Calculated properties

1. Ge_Ti in a-Ti$_{47}$N$_{33}$O$_{20}$, mean over sites: PBEsol on r²SCAN geometries (remark: not checked against measurements; a learned potential made the glass; some hops don't start from their lowest state; sites were chosen for an easy hop of the host's atom) binding energy of the solute–V_Ti pair at neighbouring sites (positive = bound) 0.18 eV, activation barrier for a jump into an adjacent vacant Ti site 0.55 eV, vacancy-mechanism activation energy referenced to Ti self-diffusion, ΔE$_{m}$ − E$_{b}$ with E$_{b}$ positive for attraction -0.72 eV
2. Si-I, Zn–Zn complex ($\mathrm{Zn_{Si}}$–$\mathrm{Zn_{Si}}$), net spin 2 μB at charge 0 and 1 μB at charge -1: DFT-r2SCAN (remark: the spin is unsure; a lower electronic state was found; this method missed its lab check) (0/−1) charge transition level above the VBM 0.15 eV, (0/−1) charge transition level below the CBM 0.62 eV
3. BN (space group F$\bar{4}$3m), substitutional Ga on the B site at a perfect screw dislocation, Burgers vector 1/2⟨110⟩, line along ⟨110⟩, lowest core structure found, one defect per 10.2 Å of line: DFT-r2SCAN (remark: this method missed its lab check in Si) dislocation binding energy of the defect with charge 0, positive if attractive 1.06 eV
4. cubic InP (space group F$\bar{4}$3m), P–Se complex ($\mathrm{P_{In}}$–$\mathrm{Se_{P}}$), in its lowest form at each charge: DFT-HSE06 (remark: the pair may not be bound) defect level E(+2/+1) − E$_{v}$, hydrostatic strain with ΔV/V₀ = -1.5% 0.174 eV, defect level E(+2/+1) − E$_{v}$, hydrostatic strain with ΔV/V₀ = +1.5% 0.182 eV, (+2/+1) transition level above the valence band maximum under -2% biaxial (001) in-plane strain, for the lowest-energy orientation 0.090 eV, (+2/+1) transition level above the valence band maximum under +2% biaxial (001) in-plane strain, for the lowest-energy orientation 0.051 eV, thermodynamic transition level (+2/+1) relative to the valence band maximum, uniaxial stress along [110] giving -1% strain, energetically preferred orientation 0.105 eV, thermodynamic transition level (+2/+1) relative to the valence band maximum, uniaxial stress along [110] giving +1% strain, energetically preferred orientation 0.125 eV
5. rutile SnO2 (space group P42/mnm), Se on O's site, neutral, Se relaxed off the site: r²SCAN + T-matrix (remark: not checked against measurements) lowest resonant phonon-scattering frequency, sharp or broad, from the scattering phase shifts 2.6 THz
6. a-CaMgSi$_{2}$O$_{6}$, one Ar atom, at one cell's lowest site, centred 2.42 Å from the nearest atom of the undisturbed glass, closest contact Ar to O 2.70 Å, at rest: r²SCAN+rVV10 (remark: a learned potential made the glass) highest harmonic eigenfrequency of the guest with the glass immobilised 190 cm-1, 2nd highest harmonic frequency of the guest (host atoms fixed) 170 cm-1, 3rd highest harmonic normal-mode frequency of the gas species with the glass network fixed 110 cm-1
7. amorphous gallium zinc oxide with an atomic Ga:Zn ratio of 1:2, O atom (bonded to 2 Ga and 1 Zn; 3.69 Å from the defect) at interstitial H (charge -1; as a hydroxyl; nearest metals Ga at 2.3 Å, Ga at 2.5 Å, Ga at 2.5 Å, Zn at 3.0 Å and Zn at 3.5 Å): DFT-r2SCAN (remark: such values missed their lab check; a learned potential made the glass; metals trap two of the electrons, and in HSE06 such forms are almost never as stable as charge +1) NQCC C_Q for ¹⁷O 5.86 MHz, EFG asymmetry parameter η 0.27
8. a-TiSi$_{2}$O$_{6}$, one CH4 molecule: r²SCAN+rVV10 (remark: not checked against measurements; a learned potential made the glass; in some cells a lower path may be missing, or counted from a lower form of the glass) median migration energy E$_{m}$ of 5 model cells (deepest site to the peak of the lowest-barrier path across the glass) 1.90 eV, migration energy E$_{m}$ including zero-point energy (highest point of the easiest path across the glass, relative to the most stable site, 5-cell median) 2.01 eV
9. N on O's site with added H near the interface of amorphous Al2O3 on ZnO(11-20), 2.3 Å into the ZnO from interface 1: DFT-r2SCAN (remark: one site in one model; this method missed its lab check) d(N-H), q = 0 1.013 angstrom, nitrogen–hydrogen harmonic stretching wavenumber, charge state 0 3514 cm-1, anharmonic nitrogen-hydrogen stretching wavenumber, charge 0 3365 cm-1, harmonic ν̃(N–D) for defect charge 0 2567 cm-1, N-D stretch frequency including anharmonicity, defect charge 0 2487 cm-1
10. polar orthorhombic (Pca21) Hf$_{0.25}$Zr$_{0.75}$O$_{2}$ with Ga on 6.25% of the cation sites and compensating vacancies on 1.56% of the O sites, stress-free, one quasi-random Zr23Hf7Ga2O63 cell, lowest unconstrained path found for polarization reversal in 32 formula units: DFT-PBEsol (remark: not checked against measurements) energy barrier to polarisation reversal, ΔE$_{b}$ 26.8 meV per formula unit
11. excess sulfur atom in a-Ta$_{2}$N, in one cell, at the highest saddle of the easiest endless path, with nearby atoms Ta 2.23, Ta 2.26, Ta 2.30, Ta 2.53, Ta 2.68 Å away, without zero-point energy: PBEsol on rescaled r²SCAN geometries (remark: not checked against measurements; a most stable site has a host atom moved to another place, and a lower one may have been missed; for H in metallic glasses such barriers are mostly above the measured ones; a learned potential made the glass) activation energy for diffusion 4.56 eV
12. amorphous multicomponent oxide with In, Ga and Zn cations in a mole ratio of 2:1:1, O atom (bonded to 3 In and 1 Ga; 2.71 Å from the defect) at an O vacancy (charge +2; the missing O was bonded to 3 In and 1 Zn; nearest metals In at 2.2 Å, In at 2.4 Å, In at 2.4 Å, Zn at 2.9 Å and Ga at 3.5 Å): HSE06 on r²SCAN geometries (remark: such values missed their lab check; a learned potential made the glass; includes a lasting rearrangement of the glass) NQCC C_Q for ¹⁷O 2.09 MHz
13. perovskite BaTiO$_{3}$:K,Ta with 1 K_Ba and 1 Ta_Ti per 8 formula units, one quasi-random cell, stress-free, space group Cm, pseudocubic axes a ≤ b ≤ c: DFT (LDA) (remark: the same calculation in PBEsol on the r2SCAN+rVV10 structure missed its lab check) electronic contribution to the permittivity along a 6.06, b-axis optical permittivity 6.06, ε^∞_cc 6.05
14. polar Pca2₁ phase of HfO$_{2}$ with 6.25 cat.% Y and compensating vacancies on 1.56% of O sites, the Y filling adjacent cation planes perpendicular to b in turn, stress-free, Hf30Y2O63 cell: DFT-PBEsol (remark: not checked against measurements) orientationally averaged ε$_{∞}$ 5.07
15. cubic Y2O3 (space group Ia-3), Bi on Y's site, charge +1, spin 1/2, on the Y site with 6 O at a mean 2.28 Å, about S6 symmetry, nucleus: Y with 6 O at 2.24 to 2.33 Å, 4.03 Å from the atom with the most spin, mean of 6 alike: r²SCAN on HSE06 geometries (remark: this charge is never the stable one; the isotropic part lacks core polarization) ⁸⁹Y isotropic hyperfine coupling constant -1.21 MHz, axial component b of the ⁸⁹Y hyperfine tensor (where A∥ = a + 2b) -0.37 MHz
16. antipolar Pbca ZrO$_{2}$ (001) slab in vacuum (6 cation layers), indexed on a 10.1 × 5.3 × 5.1 Å cell, bare, doped with 1 Ge for Zr per 53 Å² cell, dopants in the middle layers: r²SCAN+rVV10 (remark: not checked against measurements; the k-mesh can miss a band edge) depth of the valence band maximum below the higher of the two surface vacuum levels 7.08 eV, ionisation energy I measured to the lower of the slab's two vacuum levels 6.94 eV, χ (face with higher E$_{vac}$) 3.25 eV, E$_{vac}$ − E$_{CBM}$ on the side where the vacuum level is lower 3.11 eV, calculated bandgap energy (counting any surface states) 3.83 eV
17. monoclinic ZrO$_{2}$ (space group P2$_{1}$/c), Cl–La complex ($\mathrm{Cl_{O}}$–$\mathrm{La_{Zr}}$), charge +1, spin 1/2, on the O site with 3 Zr at a mean 2.09 Å, about C1 symmetry, nucleus: Zr with 6 O at 2.03 to 2.32 Å and 1 Cl at 2.49 Å, 2.32 Å from the atom with the most spin: DD-PBE0 on HSE06 geometries (remark: this charge is never the stable one) e²qQ/h (⁹¹Zr) 62.9 MHz, net unpaired spin inside the atomic Voronoi polyhedron -0.008 electrons
18. Pca2₁ Hf$_{0.5}$Zr$_{0.5}$O$_{2}$ with Ca on 6.25% and Ta on 12.5% of the cation sites, stress-free, one quasi-random Hf13Zr13Ta4Ca2O64 cell, uniform polarization reversal through the tetragonal structure: r²SCAN+rVV10 (remark: not checked against measurements; the tetragonal structure is distorted) energy barrier to polarisation reversal, ΔE$_{b}$ 52.5 meV per formula unit, energy of the switched state relative to the initial state, with the dopant sites unchanged -14.8 meV per formula unit, half of the polarisation reversal 2P_s along the c-axis 53.0 μC/cm²
19. Ca-substituted BaZrO$_{3}$ perovskite (1 Ca replacing Zr, 1 O vacancy, 8-f.u. cell), lowest arrangement found, stress-free, space group Pm: r²SCAN+rVV10 (remark: not checked against measurements) ECoN(Zr) 5.8, maximum displacement of zirconium atoms from their ideal sites 0.14 angstrom, average Ca bond length 2.200 angstrom, minimum Ca bond distance d$_{min}$ 2.166 angstrom, ECoN(Ca) 5, maximum displacement of calcium atoms from their ideal sites 0.03 angstrom
20. OH-terminated amorphous SiO$_{2}$ (4.1 OH nm⁻²), reaction O-H* + O-GeMe3* → (O)2GeMe2* + CH4 (later ligand exchange; following O-H* + GeMe4 → O-GeMe3* + CH4; the grafted Ge is bonded to one O of the surface), 1.45 nm² cell: HSE06-D3(BJ)//r²SCAN+rVV10 (remark: one patch of a glass that a learned potential made) calculated electronic gap of the thin slab model with its surface states prior to the reaction step 6.65 eV, E$_{HOMO}$ (slab, vs. vacuum, before reaction) -8.02 eV, vacuum-referenced LUMO level of the slab prior to the reaction -1.37 eV, calculated energy gap of the thin slab including surface states at the reaction's saddle point 5.53 eV, calculated thin-slab band gap with surface states for the product surface after any gaseous product has desorbed 6.92 eV, energy of the slab's highest occupied state with respect to vacuum after reaction and desorption of any gaseous byproduct -8.26 eV
21. 2H-MoSe2 (space group P63/mmc), Rh on Mo's site: DFT-HSE06 (remark: a further charge may be stable) most positive stable charge state 1 e
22. the gas-phase ligand exchange Pt(CH2CHCH2)2 + GeH4 → PtH(CH2CHCH2) + GeH3CH2CHCH2: ωB97M-V//ωB97X-D3(BJ) (remark: not checked against measurements) relative enthalpy ΔH of the singlet TS in step 2 of 2 at 298 K (separated reactants as zero) 76.4 kJ/mol
23. rutile TiO2 (space group P42/mnm), Ir on Ti's site, net spin 2 μB at charge +3 and 3 μB at charge +2: DD-r²SCAN (remark: the spin is unsure; depends on the cell's size) generalized coordinate change ΔQ, charge states +3/+2 1.08 amu^½ Å, peak atomic displacement for the +3/+2 charge-state pair 0.06 angstrom
24. zinc-blende CdTe (space group F$\bar{4}$3m), Nb substituting for Cd ($\mathrm{Nb_{Cd}}$): DD-RSH-CAM luminescence band width at 300 K for capture of a hole by the defect with charge 0 0.29 eV
25. gas-phase reaction Co(tmeda)Cl$_{2}$ + OH → Co(CH$_{3}$N(CH$_{2}$)CH$_{2}$CH$_{2}$N(CH$_{3}$)CH$_{3}$)Cl$_{2}$ + H$_{2}$O, tmeda: tetramethylethylenediamine: transition-state theory with Eckart tunneling on ωB97M-V//ωB97X-D3(BJ) (remark: not checked against measurements; spin-contaminated; a far lower saddle may exist; overstated, as the saddle lies below the reactants) log10 P$_{rxn}$ (per collision, T = 100 °C, high-pressure limit) -1.2, log10 P$_{rxn}$ (per collision, T = 200 °C, high-pressure limit) -1.9, log10 P$_{rxn}$ (per collision, T = 300 °C, high-pressure limit) -2.4, log10 P$_{rxn}$ (per collision, T = 400 °C, high-pressure limit) -2.7
26. amorphous indium gallium oxide with an atomic In:Ga ratio of 1:5, O atom (bonded to 1 In and 2 Ga; 3.50 Å from the defect) at interstitial H (charge -1; as a hydroxyl; nearest metals Ga at 2.2 Å, Ga at 2.4 Å, In at 2.7 Å, In at 3.0 Å and Ga at 3.2 Å): DFT-r2SCAN (remark: such values missed their lab check; a learned potential made the glass; metals trap two of the electrons, and in HSE06 such forms are almost never as stable as charge +1; includes a lasting rearrangement of the glass) NQCC C_Q for ¹⁷O 4.10 MHz, EFG asymmetry parameter η 0.69
27. HfZrO4 (space group Pc), Mg on Hf's site next to a vacancy of O, polar orthorhombic phase, Hf and Zr in alternate (001) planes, charge -1, spin 1/2, on the O site with 2 Hf and 1 Zr at a mean 2.11 Å, about C1 symmetry, nucleus: Mg with 5 O at 2.09 to 2.19 Å, part of the defect, 3.97 Å from the atom with the most spin: DFT-HSE06 (remark: the isotropic part lacks core polarization) A$_{iso}$(²⁵Mg) -10.9 MHz, anisotropic ²⁵Mg hyperfine coupling constant b (A∥ = a + 2b) -0.78 MHz
28. the gas-phase protolysis Pt(MeCp)(CH3)Cl2 + HCl → Pt(MeCp)Cl3 + CH4: PW6B95-D3(BJ)//ωB97X-D3(BJ) (remark: the same calculation in ωB97M-V missed its lab check on transition metals' reaction enthalpies) ΔH$_{rxn}$ at 298 K -25.9 kJ/mol
29. Al$_{3}$GaP$_{4}$ (space group P$\bar{4}$3m), Pd substituting for Ga ($\mathrm{Pd_{Ga}}$), an ordered alloy: r²SCAN with HSE06 band edges lower end of the stable charge-state range -2 e
30. displacement of 2 H$_{2}$O from [TiO(H$_{2}$O)$_{5}$]²⁺(aq) by C$_{3}$H$_{6}$O$_{3}$(aq) to form [Ti(C$_{3}$H$_{5}$O$_{3}$)(OH)(H$_{2}$O)$_{3}$]²⁺(aq), ligand, in any protonation state: L-lactate: ωB97M-V/SMD//B3LYP-D4 with 12 explicit outer waters (remark: not checked against measurements, and ωB97M-V/SMD's mean absolute error on binding constants is 2.5 log units) decadic logarithm of K$_{eq}$ at 25 °C 3.8, Δ$_{r}$G⦵(25 °C) -21.8 kJ/mol
31. aqueous conversion of [TiO(C2H4O2)(OH)2]²⁻ (distorted square pyramidal, singlet, ligand bound by 2 alcohol O) to [Ti(C2H4O2)(OH)4]²⁻ (octahedral, singlet, ligand bound by 2 alcohol O), balanced by liquid water; ligand, in any protonation state: ethylene glycol: LC-ωPBE-D3(BJ)/SMD//B3LYP-D4 with no outer waters (remark: not checked against measurements) standard Gibbs free energy change at 25 °C 16.3 kJ/mol
32. V_O with 2 N substituting for 2 adjacent O, near the amorphous HfO$_{2}$/amorphous In$_{3}$GaZn$_{2}$O$_{8}$ interface, 0.1 Å into the amorphous HfO2 from interface 1: DFT-HSE06 (remark: one site in one model; involves a charge at which two N have bonded as N2 or its anion; the defect moves or rebonds away from this site) spin-only total magnetic moment of the supercell, charge state +5 1 μB, largest atomic Hirshfeld spin population, on N, charge state +5 0.37 μB